Calculated properties

compound & system & method & remark & result \\
\hline
methylated amorphous SiO2 (a model of SiOCH), with 2.8 Si-CH3 and 1.4 OH per nm² & reaction [CHO2]* + Ru(EtCp)2 → EtCp* + [CHO2]Ru(EtCp) (Ru(EtCp)2 = bis(ethylcyclopentadienyl)ruthenium) at a full inhibitor layer of HCOOH (bound by HCOOH + OH* → CHO2* + H2O; 1.4 per nm²), 1.45 nm² cell & rev-vdW-DF2//r2SCAN+rVV10 & not checked against measurements; from a constrained structure, not a true saddle; one patch of a glass that a learned potential made; the slab may have a lower form & transition-state energy (relative to the separated reactants) 2.70 eV; activation barrier (from the adsorbed state) 3.31 eV \\
amorphous Si3N4 with 4.3 NH2 and 4.3 NH per nm² & reaction N-H* + Mo(C6H6)2 → N-Mo(C6H6)(C6H6·H)*, 1.16 nm² cell & r2SCAN+rVV10 & this method missed its lab check on barriers; a lower path may exist; a structure isn't fully relaxed; an approximate top, which may be no true saddle; its edge-sharing tetrahedra may be unusually reactive; one patch of a glass that a learned potential made; the slab has a lower form & transition-state energy (relative to the separated reactants) 0.99 eV \\
bare W(110) surface & reaction HfCl4 → HfCl3* + Cl* at a full inhibitor layer of 1,2-ethanedithiol (bound by ethanedithiol → C2H4* + 2 S* + H2; 2.0 per nm²), surface cell area 1.48 nm² & rev-vdW-DF2//r2SCAN+rVV10 & not checked against measurements; an unconfirmed saddle; the inhibitors move aside, over an unknown barrier & transition-state energy (relative to the separated reactants) -0.77 eV; activation barrier (from the adsorbed state) 0.15 eV; shift of the transition-state energy by the inhibitor (inhibited less uninhibited surface, each at its best site) 1.85 eV \\
bare Ru(0001) surface & reaction [C5H6O2]H* + Hf(NEtMe)4 → [C5H6O2]Hf(NEtMe)3* + HNEtMe (Hf(NEtMe)4 = tetrakis(ethylmethylamido)hafnium) at a full inhibitor layer of acetylacetone (enol) (bound by Hacac → C5H7O2* + ½ H2; 2.5 per nm²), less one molecule per cell,, surface cell area 1.57 nm² & r2SCAN+rVV10 & not checked against measurements & transition-state energy (relative to the separated reactants) -1.05 eV; activation barrier (from the adsorbed state) 0.34 eV; reaction energy (from the separated reactants to the adsorbed products) -1.89 eV; reaction energy (from the separated reactants to the separated products) -1.81 eV \\